First-principles data

r²SCAN on HSE06 geometries predicts that Ge on Si's site next to N on O's site in α-quartz SiO2 (P3221) (charge +1, spin 1, about C1 symmetry, nucleus: Ge with 3 O at 1.70 to 1.71 Å and 1 N at 1.90 Å, part of the defect, 1.9 Å from the atom with the most spin) has a germanium-73 quadrupole coupling constant (QCC) of -50.5 MHz and an atomic spin population (Voronoi partitioning) of -0.010 electrons.